CdSe2Te2Zn3(010) surface (space group Cm), 8.4 Å film
functional: r²SCAN+D3(BJ)
EA: 3.52 eV

Ag4Pd3(100) surface (space group Immm), 5.6 Å film
functional: HSE06
calculated band gap: 0.00 eV

KAuO2 (space group Cmcm), (100) surface, 4.3 Å film
functional: HSE06
EA: 1.00 eV

Hf2Zr2Al2C5 (space group Cm), Fe substituting for Al (4-fold site), 1 in 6
functional: SevenNet-l3i5 (machine-learned potential)
substitution energy E_sub: 1.43 eV